Relaxed structures from a DFT study of these cases:
- bulk wurtzite Al0.67Sc0.33N; ordered alloy with zigzag chains of the rarer cation, stress-free
- bulk bcc W; stress-free
- a shorted capacitor of wurtzite Al0.67Sc0.33N (0001) between W(110) electrodes; 10 cation planes thick, ordered alloy with zigzag chains of the rarer cation, bcc W strained to fit the film, abrupt single-domain model

They can include metastable forms, forms that only their symmetry keeps from distorting, and reference structures, such as a clean host or a free molecule. Many lattices were held, and may come from another functional. Learned potentials proposed many of the starting structures, and made any amorphous part.

A periodic stack of film and electrode (60 Al, 90 N, 30 Sc and 60 W atoms), relaxed in r2SCAN+rVV10 with its third lattice vector free:
240
Lattice="5.6364 0 0 -2.8182 14.7152 0 -1.6341 -2.8816 36.5205" pbc="T T T"
N 2.961 1.861 1.743
N 0.127 3.05 1.775
N 2.851 8.039 1.802
N 2.795 11.502 1.821
N -0.047 12.907 1.808
N 0.093 6.7 1.87
N 5.428 -0.05 1.979
N -0.197 9.821 2.044
N 2.643 4.922 2.08
Sc 1.895 0.038 2.24
Sc -0.878 4.882 2.276
Al 4.692 1.652 2.415
Al 1.875 3.226 2.435
Al -0.993 8.129 2.424
Al 1.764 12.997 2.388
Al 1.845 6.593 2.477
Sc 1.859 9.765 2.455
Al -1.055 11.473 2.455
N 4.583 1.759 4.286
N 1.766 3.093 4.297
N 1.759 6.689 4.341
N -1.086 8.017 4.309
N -1.114 11.579 4.324
N 1.715 12.899 4.274
N 1.983 -0.005 4.425
N -0.81 4.882 4.47
N 1.954 9.787 4.573
Sc -0.101 -0.037 4.783
Sc 2.735 4.887 4.788
Al 2.801 1.651 4.9
Al -0.015 3.203 4.904
Al -0.03 6.569 4.907
Sc -0.149 9.801 4.866
Al 2.754 11.486 4.938
Al -0.055 13.031 4.888
Al 2.79 8.11 4.963
N 2.866 1.755 6.777
N 0.049 3.099 6.782
N 0.04 6.67 6.79
N 2.864 8.01 6.827
N 2.844 11.585 6.807
N 0.027 12.927 6.774
N -0.191 -0.022 6.951
N 2.635 4.883 6.963
N -0.208 9.798 7.009
Sc 1.889 -0.012 7.319
Sc -0.916 4.881 7.307
Sc 1.891 9.795 7.317
Al 4.644 1.655 7.387
Al 1.829 3.204 7.386
Al 1.82 6.556 7.398
Al -0.997 8.104 7.42
Al -1.012 11.49 7.406
Al 1.804 13.029 7.397
N 4.562 1.757 9.269
N 1.746 3.101 9.268
N 1.743 6.658 9.279
N -1.071 8.004 9.293
N -1.084 11.586 9.281
N 1.731 12.922 9.276
N 1.97 -0.016 9.469
N -0.84 4.881 9.467
N 1.973 9.791 9.476
Sc -0.118 -0.02 9.812
Sc 2.708 4.88 9.803
Sc -0.122 9.797 9.795
Al 2.785 1.661 9.885
Al -0.032 3.199 9.881
Al -0.031 6.56 9.893
Al 2.782 8.104 9.886
Al 2.775 11.48 9.887
Al -0.042 13.02 9.895
N 2.859 1.759 11.762
N 0.04 3.096 11.76
N 0.042 6.662 11.77
N 2.857 8.002 11.763
N -2.781 11.579 11.764
N 0.038 12.915 11.771
N -0.199 9.792 11.948
N -0.196 -0.023 11.96
N 2.626 4.88 11.96
Sc 1.893 -0.021 12.294
Sc -0.92 4.88 12.288
Sc 1.895 9.79 12.271
Al -1.003 1.657 12.374
Al 1.816 3.198 12.372
Al 1.819 6.563 12.376
Al -1.001 8.109 12.368
Al -1.005 11.471 12.374
Al 1.814 13.013 12.383
N -1.083 1.756 14.249
N 1.737 3.096 14.248
N -1.075 8.011 14.245
N 1.745 6.667 14.255
N -1.077 11.569 14.251
N 1.742 12.911 14.261
N 1.969 -0.027 14.448
N -0.844 4.883 14.446
N 1.978 9.792 14.419
Sc -0.119 -0.022 14.787
Sc 2.699 4.879 14.77
Sc -0.105 9.79 14.769
Al 2.777 1.656 14.859
Al -0.04 3.195 14.856
Al -0.037 6.572 14.855
Al 2.784 8.119 14.854
Al -2.852 11.463 14.863
Al -0.039 13.006 14.867
N 2.852 1.756 16.731
N 0.033 3.092 16.728
N 0.039 6.677 16.73
N 2.862 8.025 16.732
N -2.773 11.559 16.743
N 0.04 12.904 16.745
N 2.62 4.878 16.932
N -0.178 9.793 16.919
N -0.199 -0.021 16.952
Sc -0.912 4.886 17.232
Sc 1.902 -0.027 17.266
Al 1.805 3.188 17.341
Al 1.821 6.578 17.325
Al -0.996 8.123 17.344
Sc 1.895 9.792 17.299
Al -1.016 1.667 17.354
Al -0.995 11.458 17.359
Al 1.819 12.999 17.351
N -1.112 1.783 19.233
N 1.714 3.079 19.216
N 1.752 6.683 19.193
N -1.068 8.03 19.221
N -1.065 11.551 19.24
N 1.748 12.893 19.224
N 1.984 -0.034 19.418
N -0.826 4.89 19.38
N 1.976 9.8 19.477
Sc -0.127 -0.012 19.698
Sc 2.706 4.875 19.664
Al -0.052 3.207 19.834
Al -0.023 6.572 19.798
Al 2.79 8.1 19.841
Sc -0.111 9.787 19.819
Al -0.024 13.004 19.84
Al 2.753 1.658 19.86
Al -2.835 11.485 19.87
N 0.01 3.105 21.738
N 0.075 6.671 21.663
N -2.75 7.975 21.711
N 0.06 12.894 21.713
N -0.264 -0.001 21.79
N 2.795 1.773 21.759
N 2.632 4.866 21.768
N -2.727 11.614 21.763
N -0.177 9.782 22.013
Sc -0.935 4.919 22.218
Al -0.988 -1.655 22.338
Sc 1.832 -0.051 22.282
Al -1.05 1.639 22.318
Al 1.793 3.272 22.345
Al 1.855 6.495 22.309
Sc 1.952 9.778 22.284
Al -0.968 8.08 22.355
Al -0.948 11.477 22.402
W -0.269 9.758 24.691
W -1.11 -0.015 24.824
W 2.664 2.353 24.908
W -0.168 2.471 24.912
W -2.167 4.917 24.943
W -2.159 12.249 24.901
W 0.652 12.291 24.901
W 0.726 4.937 24.979
W -1.196 7.323 24.984
W 1.615 7.381 24.96
W 1.671 -0.048 25.066
W -3.07 9.784 25.053
W -0.262 -1.24 27.129
W 2.599 -1.248 27.137
W 0.705 1.218 27.145
W 3.549 1.222 27.142
W -1.16 3.659 27.135
W 1.659 3.661 27.146
W -2.108 8.575 27.148
W 0.685 8.576 27.146
W -1.172 11.026 27.121
W 1.601 11.023 27.114
W -0.229 6.112 27.154
W 2.592 6.103 27.166
W -1.176 -0.009 29.396
W 1.629 -0.003 29.384
W -0.236 2.447 29.41
W 2.593 2.441 29.384
W -2.105 4.894 29.389
W 0.718 4.882 29.392
W -1.168 7.346 29.384
W 1.646 7.35 29.393
W -3.058 9.803 29.371
W -0.243 9.803 29.37
W -2.122 12.249 29.356
W 0.699 12.255 29.38
W 2.529 -1.225 31.592
W -1.176 3.657 31.642
W 1.664 3.672 31.647
W -3.033 6.127 31.642
W -0.225 6.121 31.616
W -2.086 8.587 31.611
W 0.745 8.58 31.619
W -1.2 11.034 31.584
W 1.627 11.025 31.586
W -0.264 -1.23 31.653
W 0.7 1.217 31.651
W 3.503 1.21 31.66
W 3.36 -2.34 33.708
W -0.977 7.313 33.738
W -0.258 2.51 33.824
W 0.685 4.861 33.753
W -3.002 9.714 33.785
W 0.551 -2.611 33.943
W -1.162 -0.035 33.852
W 1.516 -0.048 33.949
W 2.668 2.369 33.889
W 1.681 7.352 33.905
W -0.193 9.898 33.908
W -2.239 4.933 33.961
N 2.998 -0.985 35.514
N 0.128 0.257 35.701
N 0.132 3.805 35.726
N -2.92 8.76 35.748
N 0.324 6.889 35.803
N -2.63 5.141 36.009
N -0.028 9.953 35.96
N 0.386 -2.809 36.172
N -2.481 2.054 36.307
Sc 1.089 11.74 36.277
Al 1.195 -1.17 36.422
Sc 1.109 2.047 36.408
Sc -1.79 6.987 36.381
Al -1.785 10.161 36.439
Al -1.638 0.4 36.455
Al -1.616 3.687 36.514
Al 1.176 5.246 36.453
Al 1.015 8.547 36.474
